HSE06 on r²SCAN geometries predicts that a Ga atom (bonded to 4 O; 2.66 Å from the defect) at an O vacancy holding two H (charge 0; as two H on metals; the missing O was bonded to 1 In, 1 Ga and 1 Zn; nearest metals Zn at 2.1 Å, In at 2.1 Å, Zn at 2.7 Å, Ga at 3.0 Å and Ga at 3.1 Å) in InGaZnO₄ (amorphous, quench rate = 3 K/ps) (remark: such values missed their lab check; a learned potential made the glass) has a gallium-71 quadrupolar coupling C_Q of -19.9 MHz.

r²SCAN gives a Ga atom (bonded to 5 O; 3.85 Å from the defect) at an O vacancy (charge 0; the missing O was bonded to 3 Ga; nearest metals Ga at 1.7 Å, Ga at 1.9 Å, Ga at 3.1 Å, Ga at 3.2 Å and Ga at 3.7 Å) in Ga₂O₃ in the amorphous phase (remark: such values missed their lab check; a learned potential made the glass; includes a lasting rearrangement of the glass) a gallium-71 quadrupolar coupling C_Q of 9.2 MHz and a quadrupole asymmetry parameter η of 0.78.

HSE06 on r²SCAN geometries predicts that a Ga atom (bonded to 4 O; 3.65 Å from the defect) at an O vacancy holding one H (charge +1; as H on metal; the missing O was bonded to 1 In, 1 Ga and 2 Zn; nearest metals Ga at 1.8 Å, Zn at 1.9 Å, In at 2.4 Å, Zn at 2.6 Å and Ga at 3.6 Å) in a-InGaZnO (In:Ga:Zn = 1:3:2) (remark: such values missed their lab check; a learned potential made the glass; the sign means little, as η is near 1) has a gallium-71 quadrupolar coupling C_Q of -16.4 MHz.